Calculated properties

## amorphous InGaZnO4, O atom (bonded to 1 In, 1 Ga and 1 Zn; 3.66 Å from the defect) at an O vacancy (charge 0; the missing O was bonded to 2 Ga and 2 Zn; nearest metals Ga at 1.4 Å, Zn at 1.6 Å, Zn at 2.3 Å, Ga at 2.4 Å and Zn at 3.5 Å)
r2SCAN results
remark: not checked against measurements; a learned potential made the glass; with the core hole its sign may differ
O 1s binding energy shift in the initial-state approximation, relative to the O mean in the pristine film: 0.08 eV
O 1s binding energy shift in the initial-state approximation, relative to the same atom without the defect: -0.01 eV

## the gas-phase dissociative electron attachment e⁻ + Ru(dmbd) → Ru⁻ + dmbd, dmbd: 2,3-dimethylbutadiene
PBE0-D3(BJ)//ωB97X-D3(BJ) results
remark: not checked against measurements; an atom's spin-orbit lowering may be too small
thermochemical threshold at 0 K: 1.57 eV

## coherently strained Mg on Hf(0001)
rev-vdW-DF2 results
remark: the same calculation in r2SCAN+rVV10 missed its lab check on wetting
ΔE per atom for adding monolayer 1 from unstrained bulk metal (< 0 for wetting): -0.45 eV
layer-resolved formation energy per atom, ML 2, relative to unstrained bulk metal: -0.10 eV
layer-resolved formation energy per atom, ML 3, relative to unstrained bulk metal: -0.05 eV
γ(1 ML/substrate) − γ(bare substrate), with μ_metal = E_bulk: -0.82 J m⁻²
Eb per atom at 1 ML vs. free atoms (positive = bound): 1.82 eV
energy per atom to bury the first monolayer beneath the top substrate layer: 0.92 eV

## α-germanium, Ir(Ge) defect, M_tot = 0 μ_B at q = +1, M_tot = 1 μ_B at q = 0
HSE06 results
remark: such energies were too low in their lab check
classical (Franck-Condon) emission energy for radiative electron capture at charge +1: 0.42 eV
Franck-Condon photoionization energy for electron release from charge 0: 0.58 eV
photon energy of vertical emission on hole capture at charge 0, if radiative: 0.21 eV
vertical photoionisation energy for hole release from charge state +1: 0.37 eV

## (CH3)2NNH2* dissociation to CH3N(CH2)NH2* + H* at the (111) surface of rhodium
harmonic transition-state theory on RPBE//rev-vdW-DF2 results
log10(k1/s⁻¹), forward step, T = 200 °C: 4.9
log10(k1/s⁻¹), forward step, T = 300 °C: 6.2
log10(k1/s⁻¹), forward step, T = 400 °C: 7.2
log10 of the reverse rate coefficient in s⁻¹ per surface site at 300 °C, for unit coverages of the reacting species: 4.9
log10 of the probability of reaction per surface impingement from the gas at 300 °C: -9.2

## isolated neutral Cu–Ag diatomic system, different orbitals for different spins, lowest state found
scalar-relativistic MP2 results
remark: unlike r2SCAN's
twice the total spin projection (2S_z) at 1 Å: 0.00

## Pca2₁ ZrO2 with 6.25% Al on cation sites, compensated by vacancies on 1.56% of O sites, (001) film, in-plane biaxial strain 0%, a single quasi-random Zr30Al2O63 configuration, best (lowest) unconstrained path found for reversing P in 32 f.u.
r2SCAN results
remark: not checked against measurements
switching barrier Eb: 19.0 meV per formula unit

## aqueous cleavage of the Si-Si bond of Si(NH2)3-SiH3 (a cluster model of silicon-rich nitride) by HF, 3 additional explicit H₂O, etchant at 1 mol L⁻¹, associative reaction path
ωB97M-V/SMD//B3LYP-D4 results
remark: this method missed its lab check; the change with temperature is unreliable; probably overstates the barrier, as another protonated group would leave first
Gibbs energy of activation at 80 °C taken as the largest increase from the reactants or any preceding minimum on or off the reaction path: 61.7 kJ/mol
log10 k (Eyring, per bond, k in s⁻¹, 80 °C, 1 M etchant): 3.7

## aqueous ligand substitution [ScF5(H2O)]²⁻ + F⁻ → [ScF6]³⁻ + H2O
ωB97M-V/SMD//B3LYP-D4 with 12 explicit outer waters results
remark: this method missed its lab check; the method's mean absolute error on like measurements is 1.8 log units
log stability constant (log₁₀ K) at 25 °C: -2.4
standard molar Gibbs energy of reaction at 25 °C: 13.6 kJ/mol

## tetragonal (P42/nmc) HfO2 with La on 6.25% of the cation sites, Ce on 3.12% of the cation sites and compensating vacancies on 1.56% of the O sites, stress-free, one quasi-random Hf29La2CeO63 cell
r2SCAN+rVV10 results
remark: the tetragonal cell is distorted, and is tetragonal only on average
average dynamical charge of La, Born (transverse): 4.27 e
average dynamical charge of Hf, Born (transverse): 5.23 e
average dynamical charge of Ce, Born (transverse): 5.24 e
average dynamical charge of O, Born (transverse): -2.63 e

## clean beta-phase Mo2N(001) substrate after O2 adsorption, associative (non-dissociative) adsorption at 0.69 nm⁻²
r2SCAN+rVV10 results
remark: the surface is metastable, as it has a lower form; at best metastable, as a reacted form is lower in r2SCAN+rVV10
adsorbate charge state from Bader charge analysis (net charge, electron gain negative): -1.13 e
adsorbate-induced work-function shift, Δφ: 0.32 eV
magnitude of the net Hirshfeld spin moment on the adsorbate: 0.00 μB

## Ti2N (dititanium nitride) in P42/mnm, Sn(i) defect
PBEsol on r2SCAN geometries results
remark: not checked against measurements
Sn defect formation energy (reference: elemental bulk Sn): 6.10 eV

## reaction Ti(N(CH3)2)* → Ti(CH3NCH2)* + H* on Si-terminated C49-TiSi2(021) (axes a < c < b)
RPBE//rev-vdW-DF2 results
remark: the barrier may be too low, as DFT didn't follow the whole path
reaction barrier measured from the adsorbed reactant: 1.19 eV

## HI adsorbed on Ru(0001) precovered with 7.9 Cl per nm², 1.02 nm² cell
rev-vdW-DF2 results
remark: this method missed its lab check on clean surfaces; an adsorbed state may be short-lived; it binds differently on the clean surface
change in adsorbate binding energy from the clean surface (positive = weakened, negative = strengthened): 0.59 eV

## an isolated pair of neutral He and Sr atoms, lowest electronic state found, relative to the separate atoms
scalar-relativistic MP2 results
remark: not checked against measurements
two-body interaction energy at 2.2 Å separation: 0.679 eV
two-body interaction energy at 2.4 Å separation: 0.483 eV
two-body interaction energy at 2.6 Å separation: 0.356 eV
two-body interaction energy at 2.8 Å separation: 0.262 eV
two-body interaction energy at 3 Å separation: 0.190 eV
two-body interaction energy at 3.25 Å separation: 0.123 eV

## GaN (gallium nitride) in P63mc, hydrogen interstitial at the I1 intrinsic stacking fault on the (0001) plane, defect charge of +1
r2SCAN results
hydrogen Bader net charge at the most energetically favourable site within the fault: 0.25 e
dNN(H), lowest-energy fault site: 1.008 Å
Bader charge of H far from the fault: 0.24 e
nearest-neighbor distance of H far from the fault: 1.008 Å

## the reaction H2* + I* → HI* + H* on Al-terminated γ-TiAl(110)
harmonic transition-state theory on r2SCAN+rVV10//rev-vdW-DF2 results
remark: the same calculation in rev-vdW-DF2 missed its lab check on barriers; probably too high; only an estimate, as no saddle converged; the slab's lower magnetic state isn't used
log10 k_fwd (s⁻¹ per site, unit coverages) at 200 °C: -5.8
log10 k_fwd (s⁻¹ per site, unit coverages) at 300 °C: -2.8
log10 k_fwd (s⁻¹ per site, unit coverages) at 400 °C: -0.8
log10 of the reverse rate coefficient in s⁻¹ per surface site at 300 °C, for unit coverages of the reacting species: 5.1

## amorphous oxide of In and Zn in the atomic ratio 1:3, In atom (bonded to 6 O; 3.64 Å from the defect) at interstitial H (charge -1; as a hydroxyl; nearest metals Zn at 2.2 Å, Zn at 2.3 Å, In at 2.5 Å, In at 2.6 Å and In at 2.6 Å)
LAK on r2SCAN geometries results
remark: such values missed their lab check, which had only other elements; a learned potential made the glass; it may ionize in a larger cell; metals trap two of the electrons, and in HSE06 such forms are almost never as stable as charge +1; includes a lasting rearrangement of the glass
quadrupole coupling constant C_Q of ¹¹⁵In: -72 MHz

## freestanding Hf0.5Zr0.5O2 membrane with (111) faces and 4 cation layers, derived from the polar oIII polymorph (Pca2_1), bare faces, alternately stacked Hf and Zr planes, polar direction parallel to c
r2SCAN+rVV10 results
remark: not checked against measurements
average metal–oxygen bond distance for O bonded to 2 cations at the negatively poled surface: 1.99 Å
mean Bader charge on O atoms coordinated to 2 cations on the negatively poled surface: -1.25 e
average metal–oxygen bond distance for O bonded to 3 cations at the negatively poled surface: 2.14 Å
mean Bader charge on O atoms coordinated to 3 cations on the negatively poled surface: -1.33 e
average metal–oxygen bond distance for O bonded to 4 cations at the negatively poled surface: 2.20 Å
mean Bader charge on O atoms coordinated to 4 cations on the negatively poled surface: -1.33 e

## dried amorphous SiO2, with strained, exposed Si and 1.4 free OH per nm², I atom (in HI2Si; bonded to Si; one of 2 alike) of reacted SiH2I2 (split into HI2Si (on O) and H (on Si)), coverage 0.69 per nm²
HSE06 ΔSCF on r2SCAN+rVV10 geometries results
remark: its lab check passed, but had no case like this; one small patch, and a learned potential made the glass; the surface is metastable, as it has a lower form; other products may be lower
I 3d5/2 binding energy (referenced to the vacuum level of the adsorbate-free surface, calibrated to one measured line): 625.99 eV

## amorphous oxide of In and Zn in the atomic ratio 2:1, O atom (bonded to 4 In; 2.73 Å from the defect) at interstitial H (charge +1; as a hydroxyl; nearest metals Zn at 2.3 Å, In at 2.6 Å, In at 2.6 Å, Zn at 2.6 Å and In at 2.9 Å)
r2SCAN results
remark: not checked against measurements; a learned potential made the glass; without the cell's charged background, about 0.2 eV higher per unit of positive charge; with the core hole its sign may differ
O 1s binding energy shift in the initial-state approximation, relative to the O mean in the pristine film: 0.31 eV
O 1s binding energy shift in the initial-state approximation, relative to the same atom without the defect: -0.07 eV

## Pt_2 cluster adsorbed on Al(111), lowest-energy isomer identified, without surface reaction
PBEsol results
remark: the same calculation in r2SCAN+rVV10 missed its lab check
average adatom–adatom binding energy per atom of the cluster, isolated-adatom reference (positive = attractive): 0.11 eV
energy to remove one atom from the cluster as an isolated adatom: 0.23 eV
formation energy per atom with respect to bulk metal: -0.43 eV

## bare Cu(111), inhibitor layer of butyltrihydroxysilane (bound by Si(nBu)(OH)3 → SiC4H11O3* + ½ H2), 1.48 nm² cell
r2SCAN+rVV10 results
remark: this method missed its lab check on layers' densities and losses
differential reaction energy per molecule between coverages of 4 and 4.7 nm⁻²: -1.56 eV
differential reaction energy per molecule between coverages of 4.7 and 5.4 nm⁻²: -1.21 eV
differential reaction energy per molecule between coverages of 5.4 and 6.1 nm⁻²: 2.54 eV

## gas-phase dissociation ZnEt(NHtBu) → ZnEt + NHtBu
ωB97M-V//ωB97X-D3(BJ) results
remark: not checked against measurements
bond strength (BDE, 0 K): 3.33 eV